Simulation summary

Q: What does PBEsol+SOC give for Pt5CdP [P4/mmm]?
A: The density of states within about 0.4 eV of the Fermi level is 0.476 states/eV per atom.

Q: What does PET-OMAD-S (machine-learned potential) give for SnZrScC [P-6m2]?
A: The elastic constant C44 is 63.67 GPa, the Poisson's ratio (Hill average) is 0.235, the longitudinal speed of sound in a polycrystal is 5.547 km/s, the transverse speed of sound in a polycrystal is 3.266 km/s and the elastic Debye temperature is 413.7 K.

Q: What does HSE give for the Bi2AcLi2K (11-20) surface [P-3m1] (7.3 Å film)?
A: The mean distance to the nearest neighbour is 3.007 Å, the distance between the film's outermost nuclei is 6.196 Å and the shortest distance between two atoms is 2.698 Å.

Q: What does GGA-PBEsol give for the Ag7Pd2 (10-10) surface [P-31m] (8.5 Å film) (remark: doubtful)?
A: The density of states within about 0.2 eV of the Fermi level is 0.413 states/eV per atom.

Task: estimate the r2SCAN+D3(BJ)-ATM+SOC result for TaCaAs2 [R-3m].
Answer: density of states within about 0.4 eV of the Fermi level 0.437 states/eV per atom

Task: estimate the r²SCAN result for an aluminum atom occupying an arsenic lattice site (next to 6 Os and 3 Zr) in OsZrAs [P31m] (1 in 9) (remark: doubtful: the cells may differ in a second way, such as a distortion that only some of them made, so their differences needn't come from the stated change).
Answer: density of states within about 0.4 eV of the Fermi level 0.411 states/eV per atom

Q: What does HISS give for Sc4CSeS2 [Cmmm]?
A: The transverse speed of sound in a polycrystal is 4.545 km/s and the elastic Debye temperature is 582.7 K.

Task: estimate the r²SCAN result for Sn3InCuAu [P3m1].
Answer: density of states within about 0.4 eV of the Fermi level 0.370 states/eV per atom